When an isolated pair of neutral B and Ge atoms (lowest electronic state found, relative to the separate atoms) is calculated with scalar-relativistic r²SCAN (remark: not checked against measurements), the interaction energy (1.4 Å apart) is 2.194 eV, the interaction energy (1.5 Å apart) is 0.003 eV and the interaction energy (1.6 Å apart) is -1.569 eV.
When substitutional N on the O site paired with substitutional C on the O site in monoclinic Ga2O3 (charge 0, spin 1/2, on the O site with 3 Ga at a mean 1.87 Å and the O site with 3 Ga at a mean 1.87 Å, about Cs symmetry, nucleus: Ga with 3 O at 1.83 to 1.84 Å and 1 N at 1.97 Å, 2.75 Å from the atom with the most spin, mean of 2 alike) is calculated with HSE06 (remark: this charge is never the stable one; the isotropic part lacks core polarization), the isotropic ⁶⁹Ga hyperfine coupling a is 174 MHz and the axial ⁶⁹Ga hyperfine coupling b (A∥ = a + 2b) is 12.0 MHz.
We ran LDA on polar o-HfO2 co-doped on the cation sublattice with Gd (12.5%) and Nb (12.5%) (cell and ions relaxed to zero stress, single Hf24Gd4Nb4O64 SQS cell, single-domain state, 1 along the long axis, 3 along P measured from the fluorite phase) (remark: not checked against measurements) and found that its piezoelectric constant d33 is -3.6 pm/V, its piezoelectric constant d31 is -2.1 pm/V, its piezoelectric constant d32 is -1.8 pm/V, its piezoelectric constant d15 is -2.2 pm/V, its piezoelectric constant d24 is 9.8 pm/V and its piezoelectric constant d33,f of a clamped film (along c) is -5.02 pm/V.
We ran scalar-relativistic ωB97M-V on a neutral Ar atom interacting with a neutral Tc atom in vacuum (lowest-energy state found, classical scattering from the repulsive branch, as a function of c.m. collision energy) (remark: not checked against measurements) and found that its momentum-transfer cross section (at 100 eV) is 3.98 Å², its momentum-transfer cross section (at 300 eV) is 2.42 Å², its momentum-transfer cross section (at 1000 eV) is 1.27 Å² and its momentum-transfer cross section (at 3000 eV) is 0.613 Å².